Computed values

hydroxylated (101) face of α-cristobalite SiO2 with 4.9 OH nm⁻² present as single silanols, band of the C-C stretch of CH3 bonded to C (mixed with the rock of CH3 bonded to C; the higher in wavenumber of 2 such; 3 modes per cell) at the reacting site after the step O-H* + Hf(OiPr)4 → O-Hf(OiPr)3* + iPrOH, 1.6 nm² supercell by rev-vdW-DF2 (remark: the product may have lower forms) -> average length of the stretching bonds 1.524 Å